Q: What does r2SCAN give for magnesium orthogermanate (Mg2GeO4) in No. 12?
A: The average distance from the Ge site to its 6 nearest neighbors is 1.938 Å.

Task: estimate the r²SCAN+rVV10 result for GeSe3 in P21/m.
Answer: average distance from the Ge site to its 6 nearest neighbors 2.815 Å

Task: estimate the r²SCAN+rVV10 result for ordered GeS0.5Se1.5 in No. 6.
Answer: average distance from the Ge site to its 6 nearest neighbors 2.520 Å

Task: estimate the r²SCAN+rVV10 result for Ge2S2SeTe in No. 8.
Answer: average distance from the Ge site to its 6 nearest neighbors 2.569 Å